Computed values

| compound | space group | functional | result |
|---|---|---|---|
| monoclinic potassium hexachlorotantalate(V) | C2/c | r2SCAN+rVV10 | electron DOS effective mass 3.4 m_e; Nc at 300 K 1.6e+20 cm⁻³; splitting between the lowest and second-lowest conduction bands 0.00 eV; hole effective mass mh* 5.4 m_e; DOS effective mass m*_DOS (holes) 14 m_e; NV (300 K) 1.2e+21 cm⁻³ |
| monoclinic YBi3Se6 | P2_1/m | r2SCAN+rVV10 | electron DOS effective mass 0.96 m_e; Nc at 300 K 2.3e+19 cm⁻³; splitting between the lowest and second-lowest conduction bands 0.26 eV; hole effective mass mh* 0.93 m_e; DOS effective mass m*_DOS (holes) 1.1 m_e; NV (300 K) 2.7e+19 cm⁻³ |
| tetragonal SrGe2As2 | P4_2mc | r2SCAN+rVV10 | electron DOS effective mass 1.4 m_e; Nc at 300 K 4e+19 cm⁻³; splitting between the lowest and second-lowest conduction bands 0.09 eV; hole effective mass mh* 0.28 m_e; DOS effective mass m*_DOS (holes) 0.27 m_e; NV (300 K) 3.5e+18 cm⁻³ |
| orthorhombic C4H7N2O3PZn | P2_12_12_1 | r2SCAN+rVV10 | electron DOS effective mass 7.2 m_e; Nc at 300 K 4.9e+20 cm⁻³; splitting between the lowest and second-lowest conduction bands 0.00 eV; hole effective mass mh* 6.6 m_e; DOS effective mass m*_DOS (holes) 13 m_e; NV (300 K) 1.2e+21 cm⁻³ |
| trigonal CaFeZn2H8 | P-3 | DFT-r2SCAN | electron DOS effective mass 2.3 m_e; Nc at 300 K 8.6e+19 cm⁻³; splitting between the lowest and second-lowest conduction bands 0.60 eV; hole effective mass mh* 7.3 m_e; DOS effective mass m*_DOS (holes) 24 m_e; NV (300 K) 2.9e+21 cm⁻³ |
| BaSrZr2O6 | Cmmm | DFT-r2SCAN | electron DOS effective mass 0.78 m_e; Nc at 300 K 1.7e+19 cm⁻³; splitting between the lowest and second-lowest conduction bands 0.01 eV; hole effective mass mh* 2.0 m_e; DOS effective mass m*_DOS (holes) 3.1 m_e; NV (300 K) 1.4e+20 cm⁻³ |
| rhombohedral Pb2YUS6 | R3 | r2SCAN+rVV10 | electron DOS effective mass 7.6 m_e; Nc at 300 K 5.2e+20 cm⁻³; splitting between the lowest CB and the next like-spin CB 0.03 eV; DOS effective mass m*_DOS (holes) 17 m_e; NV (300 K) 1.7e+21 cm⁻³; spacing between the uppermost valence band and the next one of like spin 0.13 eV |
| triclinic C12H8O4 | P-1 | r2SCAN+rVV10 | electron DOS effective mass 2.0 m_e; Nc at 300 K 7e+19 cm⁻³; splitting between the lowest and second-lowest conduction bands 1.15 eV; hole effective mass mh* 7.2 m_e; DOS effective mass m*_DOS (holes) 8.7 m_e; NV (300 K) 6.5e+20 cm⁻³ |
| monoclinic Sr2Mg3H10 | C2/m | DFT-r2SCAN | electron DOS effective mass 1.0 m_e; Nc at 300 K 2.6e+19 cm⁻³; splitting between the lowest and second-lowest conduction bands 0.63 eV; hole effective mass mh* 1.3 m_e; DOS effective mass m*_DOS (holes) 2.1 m_e; NV (300 K) 7.7e+19 cm⁻³ |
| C16H34N6O4S2 | P-1 | r2SCAN+rVV10 | electron DOS effective mass 2.3 m_e; Nc at 300 K 8.5e+19 cm⁻³; splitting between the lowest and second-lowest conduction bands 0.36 eV; hole effective mass mh* 5.1 m_e; DOS effective mass m*_DOS (holes) 6.3 m_e; NV (300 K) 4e+20 cm⁻³ |
| K6PuO6 | R-3 | DFT-r2SCAN | electron DOS effective mass 21 m_e; Nc at 300 K 2.4e+21 cm⁻³; splitting between the lowest CB and the next like-spin CB 0.00 eV; separation between the spin-up and spin-down conduction band minima 0.64 eV; DOS effective mass m*_DOS (holes) 14 m_e; NV (300 K) 1.3e+21 cm⁻³ |
| monoclinic Y2W2O9 | P2_1/c | DFT-r2SCAN | electron DOS effective mass 7.5 m_e; Nc at 300 K 5.2e+20 cm⁻³; splitting between the lowest and second-lowest conduction bands 0.00 eV; hole effective mass mh* 4.0 m_e; DOS effective mass m*_DOS (holes) 8.0 m_e; NV (300 K) 5.7e+20 cm⁻³ |